DFT results

Crystal, Case, Theory, Remark, Result
oxygen vacancy with incorporated sulfur near the interface between amorphous HfO₂ and the amorphous InGa₃Zn₂O₈ beneath it, "within non-crystalline HfO₂, 0.2 Å from interface no. 1", HSE06, one site in one model; one charge is only metastable; the glass itself may hold the carrier; includes a wider rearrangement of the stack; this method missed its lab check, transition level above valence band of amorphous InGa3Zn2O8 (+2/+1) 3.52 eV
oxygen vacancy with incorporated hydrogen near the interface between amorphous Al₂O₃ and the amorphous InGa₃Zn₂O₈ beneath it, "within non-crystalline Al₂O₃, 0.7 Å from interface no. 1", HISS, one site in one model; one charge is only metastable; the passivant doesn't stay bonded at the defect; includes a wider rearrangement of the stack; the same calculation in HSE06 missed its lab check, transition level above valence band of amorphous InGa3Zn2O8 (+3/+1) 3.94 eV